Crystal, Space group, System, Theory, Remark, Result
Mo2S8WZr, "P-6m2, hexagonal", -, HSE06+D3(BJ), doubtful: the cell's symmetry or starting geometry may have kept it from a lower structure, electronic density of states near the Fermi level (within about 0.4 eV) 0.110 states/eV per atom
Al4ScTi2, "I4/mmm, tetragonal", "neutral antisite titanium on the scandium sublattice (Ti_Sc), 28-site supercell", DFT (PBEsol), -, electronic density of states near the Fermi level (within about 0.4 eV) 0.894 states/eV per atom
Ca2Pt4Al3Si, P-4m2, "neutral Ca vacancy, 30-atom cell", DFT (PBEsol), -, electronic density of states near the Fermi level (within about 0.4 eV) 0.453 states/eV per atom
HfZrCr4, F-43m, "Ti substituting for Hf, 1 in 4", rMS-RPBEl, -, electronic density of states near the Fermi level (within about 0.4 eV) 0.785 states/eV per atom
Zr3InC, C2/m, -, DFT (r2SCAN), -, electronic density of states near the Fermi level (within about 0.4 eV) 0.465 states/eV per atom
Co8Mo3Sc, "C2, monoclinic", two widely spaced dopants, DFT (r2SCAN), doubtful, electronic density of states near the Fermi level (within about 0.4 eV) 0.821 states/eV per atom; spin polarization ratio near the Fermi energy -1.33 %; net magnetic moment of the simulation cell (spin only) 12.36 μB; maximum atom-resolved spin moment 1.780 μB
Cu3NiV4, "Fmm2, orthorhombic", -, N12, -, electronic density of states near the Fermi level (within about 0.4 eV) 1.021 states/eV per atom
Sc6P3As2Sb, C2/m, -, DFT (PBEsol), doubtful: it relaxed to a cell whose proportions differ from the given one's by over 8%, electronic density of states near the Fermi level (within about 0.4 eV) 0.190 states/eV per atom
Ta3TiC4, I4/mmm, -, LAK, -, electronic density of states near the Fermi level (within about 0.4 eV) 0.293 states/eV per atom
CuIn5Y, "P4/mmm, tetragonal", -, DFT (PBEsol), -, electronic density of states near the Fermi level (within about 0.4 eV) 0.431 states/eV per atom
CsUTiTe5, Pmma, -, DFT (r2SCAN), -, electronic density of states near the Fermi level (within about 0.4 eV) 0.531 states/eV per atom; spin polarization ratio near the Fermi energy 43.91 %; maximum atom-resolved spin moment 2.271 μB
BaGaZn3, "I4mm, tetragonal", "neutral gallium vacancy (V_Ga), 25-site supercell", DFT (r2SCAN), -, electronic density of states near the Fermi level (within about 0.4 eV) 0.460 states/eV per atom
InVSe2, P-6m2, "Cd substituting for In, 1 in 9", DFT (PBEsol), -, electronic density of states near the Fermi level (within about 0.4 eV) 0.522 states/eV per atom
In3N2P, "P3m1, trigonal", "lead at the indium position (Pb_In) (site 3 of 6), 1-in-18 replacement", DFT (r2SCAN), -, electronic density of states near the Fermi level (within about 0.4 eV) 0.096 states/eV per atom
CLu3Tl, "Pm-3m, cubic", "lanthanum at the lutetium position (La_Lu), 1-in-24 replacement", hybrid DFT (HSE06), -, electronic density of states near the Fermi level (within about 0.4 eV) 0.113 states/eV per atom
CoTaTe2, "P21/c, monoclinic", -, DFT (LDA), -, electronic density of states near the Fermi level (within about 0.4 eV) 0.732 states/eV per atom
Ti2In5, P4/mbm, "Cd substituting for In (site 2 of 2), 1 in 20", DFT (PBEsol), -, electronic density of states near the Fermi level (within about 0.4 eV) 0.695 states/eV per atom
As3In5Sb2, "C2/m, monoclinic", -, DFT (PBEsol), -, electronic density of states near the Fermi level (within about 0.4 eV) 0.524 states/eV per atom
Ge3La3Sc2, "P63/mcm, hexagonal", -, OFR2, -, electronic density of states near the Fermi level (within about 0.4 eV) 1.024 states/eV per atom
CaPd6Ta, "P4/mmm, tetragonal", "neutral tantalum vacancy (V_Ta), 32-site supercell", OFR2, doubtful, electronic density of states near the Fermi level (within about 0.4 eV) 0.712 states/eV per atom
Co5Ga3Sn2, P21/m, "neutral Sn interstitial, 40-atom cell", r2SCAN+rVV10, "doubtful: a missing or small moment may come from starting with too little spin, or none", electronic density of states near the Fermi level (within about 0.4 eV) 0.870 states/eV per atom
Sc7Se13TeY7, "R3, rhombohedral", -, hybrid DFT (HSE06), -, electronic density of states near the Fermi level (within about 0.4 eV) 0.466 states/eV per atom
AuGa, "Pnma, orthorhombic", -, DFT (PBEsol), -, electronic density of states near the Fermi level (within about 0.4 eV) 0.264 states/eV per atom
Hf4AlC2Te, P-6m2, "neutral Hf-on-Al antisite, 32-atom cell", DFT (r2SCAN), -, electronic density of states near the Fermi level (within about 0.4 eV) 0.370 states/eV per atom